Calculated properties

RbNb4O5F (space group P4/mmm) by SevenNet-l3i5 (machine-learned potential) → c44 47.64 GPa, polycrystalline Poisson's ratio ν (Hill average) 0.278, polycrystalline longitudinal sound velocity 6.297 km/s, transverse sound velocity vt of the polycrystalline aggregate 3.492 km/s, elastic Debye temperature θD 481.4 K
Nb5C2N3 (space group R-3m) by PET-OMAD-S (machine-learned potential) → arithmetic mean of the Voigt and Reuss shear moduli 129.1 GPa, Hill-averaged Young's modulus 336.1 GPa, c11 454.1 GPa, c12 176.7 GPa, c13 219.8 GPa, c33 405.2 GPa
WSiC2 (space group P6_3mc, #186) by DFT (PBE) → DOS within ~0.2 eV of EF 0.369 states/eV per atom
CuBiNH (space group R3m, #160) by vdW-DF → formation enthalpy 0.68 eV per atom
Pb2BiVO6 (space group P4/mmm, #123) by MACE-MPA-0 (machine-learned potential) (remark: not the ground state; without LO-TO splitting) → highest-frequency Γ mode without LO–TO splitting 680 cm^-1
Sr3TiRuO7 (space group I4mm, #107) by DFT (PBE) (remark: doubtful) → magnetic moment 0.06 Bohr magnetons per atom
SnCdS2 (space group P-6m2, #187) by rev-vdW-DF2 → crystal density 3.971 g/cc, mean nearest-neighbour (NN) spacing 2.565 Å, length of lattice vector a 4.101 Å, c 16.95 Å, mean distance between the cadmium site and the 3 closest atoms 2.434 Å
ZrV2N3 (space group P-3m1) by PET-OMat-S (machine-learned potential) → formation enthalpy -1.22 eV per atom